When an O atom (bonded to 1 Ga and 3 Zn; 3.82 Å from the defect) at an O vacancy (charge +2; the missing O was bonded to 1 Ga and 3 Zn; nearest metals Zn at 2.1 Å, Zn at 2.3 Å, Zn at 2.5 Å, Ga at 3.1 Å and Zn at 3.3 Å) in amorphous Ga-Zn oxide (Ga:Zn = 1:2) is calculated with LAK on r2SCAN geometries (remark: such values missed their lab check; a learned potential made the glass; includes a lasting rearrangement of the glass), the ¹⁷O quadrupolar coupling constant C_Q is 1.40 MHz. We ran DD-r2SCAN on a vacancy of As next to interstitial H in zinc-blende GaAs [F-43m] (net spin 1 μB at charge +1 and 0 μB at charge 0) (remark: one charge is never the lowest (negative U); such values missed their lab check) and found that its ΔE_rel at q = 0, initial geometry q = +1 is 0.76 eV.